Computed values

Zr4AuIn3 (P4/mmm) was studied in rev-vdW-DF2, where its mean density of states in a window of roughly ±0.4 eV centred on E$_{F}$ equals 0.678 states/eV per atom.